| Crystal | Space group | Case | Functional | Remark | Result |
|---|---|---|---|---|---|
| alpha-quartz silica | - | pair made of aluminum incorporated on the silicon sublattice and zirconium incorporated on the silicon sublattice, charge 0, spin 1/2, about C1 symmetry, nucleus: O with 1 Si at 1.61 Å and 1 Al at 1.73 Å, 2.39 Å from the atom with the most spin | DD-PBE0 on HSE06 geometries | HSE06, which gave the structure, may spread the hole too far | a_iso(¹⁷O) -36.9 MHz; ¹⁷O dipolar hyperfine coupling T (A∥ = a_iso + 2T) -26.9 MHz; ¹⁷O nuclear quadrupole coupling e²Qq/h 2.58 MHz; net unpaired spin inside the atomic Voronoi polyhedron 0.149 electrons |
| CoAl (cobalt aluminide) | Pm-3m | in biaxial tension in (111), equal strains in the plane, free along its normal | r²SCAN | run without spin, though a magnetic state lies lower at the highest stress | lowest vibrational frequency of a small supercell biaxially strained by 16% (rigid translations removed, imaginary shown as negative) 1.81 THz |
| Ru(0001) with no preadsorbed species | - | band of the torsion of CH3 bonded to Ru and Si (2 modes per cell) at the reacting site before the step Cl* + SiMe3* → SiMe3Cl (earlier: SiMe3Cl dissociates at its bond to Cl), 1.0 nm² cell | GGA-PBEsol | not checked against measurements | I_IR per cell (E ⊥ surface) 3.7 km/mol |
| monoclinic hafnium oxide | P2_1/c | pair made of fluorine incorporated on the oxygen sublattice and titanium incorporated on the hafnium sublattice, charge -1, spin 1, on the O site with 3 Hf at a mean 2.08 Å, about C1 symmetry, nucleus: Ti with 6 O at 2.13 to 2.34 Å and 1 F at 2.22 Å, part of the defect and with the most spin | DD-PBE0 on HSE06 geometries | transition-metal guests' couplings missed their lab check; the orbital term is left out, and may be large | ⁴⁷Ti anisotropic hyperfine coupling b (A∥ = a + 2b) -3.18 MHz |
| a-InZnO (In:Zn = 1:2) | - | O atom (bonded to 2 In and 2 Zn; 3.48 Å from the defect) at two interstitial H from a split H2 (charge 0; as one H on metal and a hydroxyl; the metals nearest to either H are Zn at 1.6 Å, Zn at 2.4 Å, Zn at 2.4 Å, Zn at 2.5 Å and In at 2.6 Å) | r²SCAN | not checked against measurements; a learned potential made the glass; with the core hole its sign may differ | initial-state O 1s core-level binding energy shift relative to the O average in the defect-free film -0.01 eV; O 1s binding energy shift in the initial-state approximation, relative to the same atom without the defect 0.01 eV |
| GaN (gallium nitride) | - | pair made of cadmium incorporated on the gallium sublattice and fluorine in an interstitial position, charge -1, spin 1/2, about C1 symmetry, nucleus: F with 3 Ga at 1.99 to 2.17 Å, 1 N at 2.24 Å and 1 Cd at 2.37 Å, part of the defect, 2.24 Å from the atom with the most spin | r²SCAN on HSE06 geometries | in a test radical the isotropic part was over 25% off the all-electron value | isotropic part of the fluorine-19 hyperfine coupling 95.0 MHz; anisotropic hf coupling A_aniso of ¹⁹F (A∥ = A_iso + 2A_aniso) 98.5 MHz |
| surface reaction ZrBr4* + H* → ZrBr3* + HBr* on D0₂₃-structured ZrAl3(110) terminated by Al | - | - | harmonic transition-state theory on RPBE//rev-vdW-DF2 | the path's real top is probably higher; only an estimate, as no saddle converged | log10 of the forward rate constant in s⁻¹ at 200 °C, per site at unit coverages -7.2; log10 of the forward rate constant in s⁻¹ at 300 °C, per site at unit coverages -3.3; log10 of the forward rate constant in s⁻¹ at 400 °C, per site at unit coverages -0.6; log10 of the reverse rate constant in s⁻¹ at 300 °C, per site at unit coverages 12.4 |
| 3R-like MoSi2N4 homobilayer with the stacking sequence AbBcBbA BcCaCcB | - | at -2% biaxial strain, sites lettered from the bottom, anions in capitals | r²SCAN+rVV10 | not checked against measurements | van der Waals gap (distance between facing atomic planes) 2.999 Å; out-of-plane potential difference (top minus bottom, in vacuum) 103.0 mV; rigid-layer shear mode frequency 17.2 1/cm; LB mode frequency (rigid-layer approximation) 33.4 1/cm; ⟨φ⟩_top − ⟨φ⟩_bottom (layer averages of the electrostatic potential at the atoms) 100.1 mV; electron transfer from the bottom layer to the top layer -2.04 ×10¹² cm⁻² |
| a-In–Ga–Zn–O with cation ratio In:Ga:Zn = 1:3:2 | - | O atom (bonded to 1 In and 2 Ga; 2.57 Å from the defect) at an O vacancy (charge +2; the missing O was bonded to 2 In, 1 Ga and 1 Zn; nearest metals Zn at 2.2 Å, In at 2.3 Å, In at 2.3 Å, Ga at 2.9 Å and Ga at 3.2 Å) | HSE06 on r²SCAN geometries | such values missed their lab check; a learned potential made the glass | nuclear quadrupole coupling constant C_Q of ¹⁷O 4.31 MHz |
| a-In–Ga–Zn–O with cation ratio In:Ga:Zn = 3:2:1 | - | O atom (bonded to 2 Ga and 1 Zn; 3.05 Å from the defect) at interstitial H (charge -1; as a hydroxyl; nearest metals Zn at 2.2 Å, Zn at 2.4 Å, Zn at 2.5 Å, In at 3.0 Å and In at 3.1 Å) | LAK on r²SCAN geometries | such values missed their lab check; a learned potential made the glass; the structure isn't a minimum in HSE06; it may ionize in a larger cell; metals trap two of the electrons, and in HSE06 such forms are almost never as stable as charge +1 | nuclear quadrupole coupling constant C_Q of ¹⁷O 5.51 MHz |
| Ni3Si (trinickel silicide) | Pm-3m | solute Ti atoms, rich limits set by the pure elements or spontaneous vacancies, ignoring other compounds | optB86b-vdW on r²SCAN geometries | not checked against measurements | activation energy for interstitial diffusion at equilibrium under Ni-rich conditions, referenced to the most stable site 5.89 eV; activation energy for interstitial diffusion at equilibrium under Si-rich conditions, referenced to the most stable site 4.84 eV |
| zinc-blende Si0.5Ge0.5 | - | manganese in an interstitial position, an ordered alloy, charge +1, spin 2, about C3v symmetry, nucleus: Ge with 4 Si at 2.39 to 2.40 Å, 4.9 Å from the atom with the most spin, mean of 3 alike | PBEsol on HSE06 geometries | the isotropic part lacks core polarization | isotropic ⁷³Ge hyperfine constant -0.99 MHz; uniaxial part (A∥ − A_iso)/2 of the Ge-73 hyperfine tensor -0.41 MHz |
| hydrogenated amorphous silicon (a-Si:H) containing 10% hydrogen (H12Si108 supercell) | - | reaction Si-Si + CH3OH → Si-OCH3 + H-Si of one molecule with one Si-Si bond, at one 2.45 Å bond picked for a low transition state, with the attacked Si bonded to 1 H and 3 Si, and the leaving Si to 4 Si at angles of 109°, 119° and 122° to the bond | rev-vdW-DF2 on r²SCAN+rVV10 geometries | barely checked against measurements; a learned potential made the glass; some cells of the glass have a lower form; probably about 0.2 eV too low, to judge by coupled cluster on molecules | relative TS energy ΔE_TS (w.r.t. the gas-phase reactant and guest-free glass) 0.71 eV |
| reaction CO* → C* + O* on Mo(110) precovered with 2.3 acac per nm² | - | 1.75 nm² cell, acac: acetylacetonate | harmonic transition-state theory on RPBE//rev-vdW-DF2 | the layer has a lower arrangement that the search missed; any barrier to entering the layer is left out | log10 of the reactive sticking coefficient at 300 °C, neglecting site blocking by the layer -1.1 |
| the gas-phase protolysis Ru(CH2CHCH2)2(cod) + HCOOH → Ru(CH2CHCH2)(HCOO)(cod) + CH3CHCH2 | - | cod: 1,5-cyclooctadiene | ωB97M-V//ωB97X-D3(BJ) | this method missed its lab check on activation energies; part of the path wasn't followed, so the barrier may be higher; a far lower saddle may exist | enthalpy barrier at 298 K with respect to the free reactants on the singlet potential energy surface 39.0 kJ mol⁻¹ |
| Nb3Al | Pm-3n | free-standing 0.64 nm thick (110) film, 7 atomic layers, both faces Nb-terminated and cut 0.92 Å above the next Al layer, 300 K, current along [1-10] | PBEsol + non-self-consistent spin-orbit coupling on rescaled r²SCAN geometries | not checked against measurements | ballistic conductance per width G/W at -0.2 eV relative to the Fermi level 5.58 G₀/nm; ballistic conductance per width G/W at -0.1 eV relative to the Fermi level 4.34 G₀/nm; ballistic conductance per width G/W at +0.1 eV relative to the Fermi level 3.28 G₀/nm; ballistic conductance per width G/W at +0.2 eV relative to the Fermi level 3.74 G₀/nm |
| zinc-blende GaAs | F-43m | Te on As's site next to a vacancy of Ga, net spin 1 μB at charge -1 and 0 μB at charge -2 | HSE | from an extrapolated curve; such barriers missed their lab check, and real ones can be far lower | classical e⁻ capture barrier (CCD curve crossing, q_initial = -1) 0.24 eV; Marcus barrier for electron capture in charge state -1 0.53 eV; E_b (Marcus), hole capture, q = -2 0.11 eV |
| HfZrO4 | Pc | C on O's site next to Sc on Hf's site, polar orthorhombic phase, Hf and Zr in alternate (001) planes, charge 0, spin 1/2, on the O site with 2 Hf and 1 Zr at a mean 2.11 Å, about C1 symmetry, nucleus: O with 2 Zr at 2.12 to 2.25 Å, 1 Sc at 2.14 Å and 1 Hf at 2.21 Å, 2.75 Å from the atom with the most spin | DD-PBE0 on HSE06 geometries | this charge is never the stable one | a_iso(¹⁷O) -14.2 MHz; ¹⁷O dipolar hyperfine coupling T (A∥ = a_iso + 2T) -4.86 MHz; ¹⁷O nuclear quadrupole coupling e²Qq/h -1.13 MHz; net unpaired spin inside the atomic Voronoi polyhedron 0.033 electrons |
| an As dangling bond (backed by two Ga) near the interface of Al2O3 on As-terminated GaAs(001) | - | 0.7 Å into the GaAs from interface 1, the upper As-terminated (001) face of GaAs against Al2O3, total charge 0, reaction: among the atoms of As-H + HF, a step that breaks As-H and F-H and forms As-As and H-H | r²SCAN+rVV10 | one path at one site in one model; the start was held apart, and is no minimum; not checked against measurements | ΔE_rxn -1.36 eV |
| bare InP(110) | - | etch step SF6(g) → 2 F (each on 1 In) + SF4 (near the surface, with no covalent bond to it) (SF6 breaking its S-F bond), 1.47 nm² cell | HSE06-D3(BJ)//r²SCAN+rVV10 | not checked against measurements; a spin crossing wasn't calculated | activation barrier relative to the adsorbed state 1.37 eV; relative energy of the transition state, with the separated reactants as zero 1.08 eV; overall energy barrier (largest energy rise from any state to any later state) 1.37 eV |
| monoclinic zirconia | P2_1/c | rhodium incorporated on the zirconium sublattice, charge +2, spin 3/2, about C1 symmetry, nucleus: Rh with 6 O at 1.83 to 2.13 Å, part of the defect and with the most spin | r²SCAN on HSE06 geometries | transition-metal guests' couplings missed their lab check; a lower, rearranged state exists; the orbital term is left out, and may be large | A_iso(¹⁰³Rh) 24.3 MHz; anisotropic ¹⁰³Rh hyperfine constant b (A∥ = a + 2b) -5.66 MHz |
| an extra Ca atom in hydrogenated amorphous silicon, with 10% H | - | charge 0, mean over cells' lowest sites | r²SCAN+rVV10 on r²SCAN geometries | not checked against measurements; a learned potential made the glass; the glass settled further in some cells | formation energy in the Ca-rich limit (bulk Ca reference) -1.83 eV; solution energy referenced to the isolated Ca atom -4.06 eV |
| amorphous SiO2 with an amorphous Al2O3 overlayer | - | Al atom (bonded to 4 O at 1.68 to 1.82 Å; 2.3 Å from the defect's centre; 1.1 Å into the amorphous Al2O3 from the interface) at an O vacancy with added H (charge +3; 0.6 Å into the amorphous Al2O3 from the interface) in a stack | r²SCAN ΔSCF on HSE06 geometries | atoms' shifts narrowly missed their lab check; one small model of the interface; includes a wider rearrangement of the stack; atoms move off their sites; the passivant doesn't stay bonded at the defect; the frozen core made Al's shifts 12% off in test molecules | defect-induced shift in the Al 2p binding energy of the same atom 2.06 eV |
| OH/H-terminated Ge(100)-(2×1) (one of each per dimer, all OH on the same side of the dimer row) | - | C atom (in C2H6Ga; bonded to 3 H and Ga; one of 2 alike) of the adsorbed product of the step O-H* + GaMe3 → O-GaMe2* + CH4, coverage 0.78 per nm² | r²SCAN ΔSCF on r²SCAN+rVV10 geometries | its lab check passed, but had no case like this; the product may have lower forms | binding energy E_b of the carbon 1s level with respect to the vacuum level of the surface without adsorbates (calibrated to one measured line) 288.32 eV |